DFT results

With GGA-PBEsol, we obtain for Cd in fcc Cu: grain-boundary diffusion, Σ9 (221)[1-10] symmetric tilt (remark: the same calculation in r2SCAN missed its lab check) an activation enthalpy of diffusion in the [1-10] direction, including any defect formation enthalpy of 0.79 eV and an activation enthalpy of diffusion in the [11-4] direction, including any defect formation enthalpy of 1.31 eV.

With RPBE, we obtain for grain boundary diffusion of Cr along the Σ7 (321)[-111] symmetric tilt boundary in fcc Au (remark: the same calculation in r2SCAN missed its lab check) an activation enthalpy of diffusion in the [-111] direction, including any defect formation enthalpy of 0.72 eV.